crystal  system  functional  remark  average bond length for the stretching mode [Å]
amorphous SiO2 with 4.1 OH/nm²  band of the O-H stretch of OH bonded to Si (2 modes per cell) at the reacting site before the step O-H* + SiMe3Cl → O-SiMe3* + HCl, simulation cell of 1.5 nm²  DFT-PBEsol  one small patch, and a learned potential made the glass  0.970